Computed values

rutile titanium dioxide (P42/mnm), Mg_Ti–Mg_Ti pair, charge -1, spin 1/2, about C1 symmetry, nucleus: Ti with 6 O at 1.80 to 2.16 Å, 2.16 Å from the atom with the most spin by r2SCAN on HSE06 geometries (remark: this charge is never the stable one; in a test radical the isotropic part was over 25% off the all-electron value) -> isotropic part of the ⁴⁷Ti hyperfine tensor 2.00 MHz, ⁴⁷Ti anisotropic hyperfine coupling b (A∥ = a + 2b) -0.05 MHz